Simulation summary

1. Pd2AgGe (P4/mmm): DFT-PBEsol elastic constant C13 151.4 GPa, elastic constant C33 189.9 GPa, elastic constant C44 59.02 GPa, Poisson's ratio (Hill average) 0.385, longitudinal speed of sound in a polycrystal 4.462 km/s, transverse speed of sound in a polycrystal 1.931 km/s
2. Pb2Mg6Se4Te3S (Fmm2), -3% biaxial strain in the (001) plane, other dimensions held: DFT-PBEsol electron effective mass 0.35 electron masses
3. MgNi2O3 (#71): MACE-MPA-0 (machine-learned potential) shear modulus (Hill average) 92.83 GPa, Young's modulus (Hill average) 231.8 GPa, highest zone-centre vibration of the computed cell 444.2 cm⁻¹, Poisson's ratio (Hill average) 0.248, longitudinal speed of sound in a polycrystal 7.130 km/s, transverse speed of sound in a polycrystal 4.125 km/s
4. Sc4AgNi2Mg (#166): DFT-HSE06 density of states within about 0.2 eV of the Fermi level 0.667 states/eV per atom
5. RbIrBiO6 (#149): MACE-MPA-0 (machine-learned potential) elastic constant C44 4.97 GPa, Poisson's ratio (Hill average) 0.346, longitudinal speed of sound in a polycrystal 2.709 km/s, transverse speed of sound in a polycrystal 1.313 km/s, elastic Debye temperature 163.7 K
6. Na4WO5 (#79): SevenNet-l3i5 (machine-learned potential) shear modulus (Hill average) 23.30 GPa, Young's modulus (Hill average) 58.82 GPa, elastic constant C11 87.87 GPa, elastic constant C12 29.12 GPa, elastic constant C13 37.25 GPa, elastic constant C33 36.05 GPa
7. Fe2Co2Cu5Au3 (#8): HSE12s magnetic moment 0.94 μB per atom
8. Li2RhGa (F-43m), +1.2% biaxial strain in the (001) plane: MACE-MPA-0 (machine-learned potential) energy relative to the unstrained cell 1.117 meV/atom, mean in-plane stress, positive in tension 1.111 GPa
9. Mo2GaC MAX phase (P63/mmc), +6.75% shear strain between [1-100] and [11-20]: DFT (LDA) density of states within about 0.2 eV of the Fermi level 0.600 states/eV per atom
10. epsilon-niobium nitride, at 6 GPa: DFT-r2SCAN lattice constant a 2.959 Å, lattice constant c 11.21 Å, density 8.357 g/cm³, mean distance to the nearest neighbour 2.200 Å, shortest distance from N to its first shell of neighbours 2.191 Å, longest distance from N to its first shell of neighbours 2.227 Å; vs measured: NbN (NbN I, hexagonal, P63/mmc) at ambient pressure: a = 2.956, c = 11.27 Å; NbN (phase not stated) at ambient pressure: density 8470 kg/m³
11. Rh5Cu2 (#71), +1.2% uniaxial strain along [001]: DFT-r2SCAN lattice constant a 2.683 Å, lattice constant b 3.699 Å, lattice constant c 18.68 Å, density 11.49 g/cm³, mean distance to the nearest neighbour 2.643 Å, shortest distance from Rh to its first shell of neighbours 2.640 Å
12. orthorhombic CsPbBr3 (Pnma), -1.5% biaxial strain in the (010) plane, other dimensions held: HSE06@PBE calculated smallest direct gap 3.755 eV